{"formula": "CoPt", "sg": "Pmma", "xc": "r²SCAN", "magnetization [T]": 1.12, "Fermi-level spin polarization [%]": -61, "observed": "CoPt (L1_0, P4/mmm): saturation magnetisation 1.01 T (298 K)"}
{"formula": "CsAuF3", "sg": "C2/m", "xc": "r²SCAN", "band gap E_g neglecting spin-orbit coupling (r2SCAN) [eV]": 1.30}
{"formula": "Cu2Pt(NH3)2(CN)6", "sg": "P-3m1", "xc": "r2SCAN + spin-orbit coupling", "valence-band spin splitting [meV]": 0.00, "k-linear spin-splitting coefficient of the valence band [eV Å]": 0.00, "conduction-band spin splitting Δ_c [meV]": 0.00, "k-linear conduction-band spin-splitting coefficient [eV Å]": 0.00}
{"formula": "PuOsB4", "sg": "Cmmm", "xc": "r²SCAN", "Pu-site μ_spin magnitude (incl. SOC) [μB]": 4.04}